formula	symmetry	case	method	remark	calculated band gap E$_{g}$ [eV]	measured
NbMoSe$_{4}$	P$\bar{3}$m1	-1% uniaxial strain along [11-20]	rev-vdW-DF2	-	0.00	-
TaNbO$_{5}$	Pm	+1.6% biaxial strain in the (001) plane	LDA	-	1.34	-
V$_{2}$AgO$_{6}$	P$\bar{1}$	at 4 GPa	HSE06	doubtful: the run may have ended in a false, metastable or unconverged electronic or spin state	0.00	-
MnCdS$_{2}$	P$\bar{4}$m2	on the lattice of MnCoS2	HSE06	doubtful	0.39	unstrained Mn0.5Cd0.5S (alloy): optical gap = 2.24 eV (powder, direct-gap plot, (αhν)^2, diffuse reflectance Tauc plot)
LiLuNiSn	F$\bar{4}$3m	-	HSE06	-	0.60	-
arsenopyrite-type iridium pernitride	-	-	HSE06	-	1.08	-
YTaPb	P4/nmm	on the lattice of YTaGe	HSE06	-	0.00	-
Mg$_{2}$Zn$_{4}$Se$_{5}$Te	Cm	-	HSE06	-	2.05	-
Na$_{3}$BrI$_{2}$	Imm2	-	HSE06	-	4.78	-
Y$_{2}$GaAl$_{4}$Si	Amm2	-0.75% biaxial strain in the (001) plane	r²SCAN	-	0.00	-
C$_{5}$BCl$_{2}$MnO$_{5}$	Fdd2	-	r2SCAN+rVV10	-	4.02	-
Fe2WCSn	P4/mmm	+1% biaxial strain in the (001) plane	HISS	-	0.00	-
ZnNbVO$_{6}$	Cm	-2% uniaxial strain along [100]	PBEsol	-	2.23	-
ScTe (scandium monotelluride)	P6$_{3}$/mmc	+0.75% biaxial strain in the (10-10) plane	HISS	-	0.00	-
HfZrMo4O16	C2	+1% biaxial strain in the (001) plane	evGW0@r2SCAN	-	4.83	-
HfZrI$_{4}$Cl$_{2}$	C2	-2% biaxial strain in the (001) plane	optB88-vdW	-	0.00	-